- Y-Au-Ag-Mg compound YAuAgMg in F-43m: r2SCAN meta-GGA (remark: doubtful: two programs disagree under PBEsol) electron-phonon coupling constant λ 0.603
- W-Mo compound WMo2 in Cmmm: DFT (PBEsol) electron-phonon coupling constant λ 0.371, electrons' mean free path at 300 K 13.25 nm
- Ba-Cu compound Ba4Cu in Pm-3m: DFT (PBEsol) (remark: doubtful) electron-phonon coupling constant λ 0.186, electrons' mean free path at 300 K 5.869 nm
- La-Cu-Al compound LaCuAl in Imm2: r2SCAN meta-GGA electron-phonon coupling constant λ 0.477, electrons' mean free path at 300 K 3.414 nm